PBE+D3(BJ) gives B<sub>4</sub>N<sub>3</sub>P in Pmm2, #25 an E<sub>f</sub> of -0.52 eV/atom. PET-OMAD-S+D3(BJ) (machine-learned potential) gives AlO<sub>4</sub>RbSi in P6<sub>3</sub>, #173 (+1.5% uniaxial strain along [11-20]) a volume per atom of 14.8 Å³ per atom.